First-principles data

- gaseous ZrCl2(NEt2)⁻, anion of: dichloro(diethylamido)zirconium: ωB97M-V//ωB97X-D3(BJ) lowest-energy spin multiplicity 1
- gaseous MoOCl(OiPr)⁺, cation of: chloro(isopropoxo)oxomolybdenum: ωB97M-V//ωB97X-D3(BJ) lowest-energy spin multiplicity 2
- gaseous ReI4⁺, cation of: rhenium tetraiodide: ωB97M-V//ωB97X-D3(BJ) lowest-energy spin multiplicity 3
- gaseous P(OEt)⁺, cation of: ethoxophosphorus: ωB97M-V//ωB97X-D3(BJ) lowest-energy spin multiplicity 2
- gaseous InMeCl⁻, anion of: chloro(methyl)indium: ωB97M-V//ωB97X-D3(BJ) lowest-energy spin multiplicity 1
- gaseous PtF⁺, cation of: platinum monofluoride: ωB97M-V//ωB97X-D3(BJ) (remark: a ground state's spin is unsure) lowest-energy spin multiplicity 3
- gaseous InMe(OSiH3)⁻, anion of: methyl(siloxo)indium: ωB97M-V//ωB97X-D3(BJ) lowest-energy spin multiplicity 1
- gaseous Pb(OH)⁻, anion of: hydroxolead: ωB97M-V//ωB97X-D3(BJ) lowest-energy spin multiplicity 3
- gaseous InEt2: ωB97M-V//PBE0-D3(BJ) spin multiplicity 2S+1 of the electronic ground state 2
- gaseous Ni(dmap)2⁻, anion of: bis(1-dimethylamino-2-propoxo)nickel: ωB97M-V//ωB97X-D3(BJ) lowest-energy spin multiplicity 2
- gaseous Mo(OSiH2OSiH2OSiH2Cl)Cl4: ωB97M-V//ωB97X-D3(BJ) 2S+1 (ground state) 2
- gaseous MoMe(CO)⁻, anion of: carbonyl(methyl)molybdenum: ωB97M-V//ωB97X-D3(BJ) (remark: a ground state's spin is unsure) lowest-energy spin multiplicity 5
- gaseous TiMeCl2⁺, cation of: dichloro(methyl)titanium: ωB97M-V//ωB97X-D3(BJ) lowest-energy spin multiplicity 1
- gaseous CrF⁻, anion of: chromium monofluoride: ωB97M-V//ωB97X-D3(BJ) lowest-energy spin multiplicity 5
- gaseous RhMe, name: methylrhodium: ωB97M-V//ωB97X-D3(BJ) (remark: a ground state's spin is unsure) lowest-energy spin multiplicity 3
- gaseous RuOCl⁻, anion of: chlorooxoruthenium: ωB97M-V//ωB97X-D3(BJ) lowest-energy spin multiplicity 5
- gaseous CrF2⁺, cation of: chromium difluoride: ωB97M-V//ωB97X-D3(BJ) lowest-energy spin multiplicity 4
- gaseous ReO(OH)⁺, cation of: hydroxooxorhenium: ωB97M-V//ωB97X-D3(BJ) lowest-energy spin multiplicity 4
- gaseous Hf(OEt)3⁻, anion of: triethoxohafnium: ωB97M-V//ωB97X-D3(BJ) lowest-energy spin multiplicity 1
- gaseous MoOF2, name: difluorooxomolybdenum: ωB97M-V//ωB97X-D3(BJ) lowest-energy spin multiplicity 3
- gaseous NiCl2(py)⁻, anion of: dichloro(pyridine)nickel: ωB97M-V//ωB97X-D3(BJ) lowest-energy spin multiplicity 2
- gaseous Zr(SH)3⁻, rearranged, anion of: tris(sulfanyl)zirconium: ωB97M-V//ωB97X-D3(BJ) lowest-energy spin multiplicity 1
- gaseous Mo(CO)(N2)⁻, anion of: carbonyl(dinitrogen)molybdenum: ωB97M-V//ωB97X-D3(BJ) (remark: a ground state's spin is unsure; spin-contaminated) lowest-energy spin multiplicity 4
- gaseous Ni(allyl)⁻, anion of: (allyl)nickel: ωB97M-V//ωB97X-D3(BJ) lowest-energy spin multiplicity 3
- gaseous MoCp(CO)3: ωB97M-V//ωB97X-D3(BJ) 2S+1 (ground state) 2
- gaseous IrCl2(NH2), name: amidodichloroiridium: ωB97M-V//ωB97X-D3(BJ) lowest-energy spin multiplicity 1
- gaseous Nb(CH3)3Cl: ωB97M-V//ωB97X-D3(BJ) 2S+1 (ground state) 2
- gaseous SnBr2I⁺, cation of: dibromoiodotin: ωB97M-V//ωB97X-D3(BJ) lowest-energy spin multiplicity 1
- gaseous ReI4⁻, anion of: rhenium tetraiodide: ωB97M-V//ωB97X-D3(BJ) lowest-energy spin multiplicity 5
- gaseous Co2(CO)8: ωB97M-V//PBE0-D3(BJ) spin multiplicity 2S+1 of the electronic ground state 1
- gaseous MoCl4(PMe3)⁺, cation of: tetrachloro(trimethylphosphine)molybdenum: ωB97M-V//ωB97X-D3(BJ) lowest-energy spin multiplicity 2
- gaseous Pd(MeCp)(allyl): ωB97M-V//PBE0-D3(BJ) spin multiplicity 2S+1 of the electronic ground state 1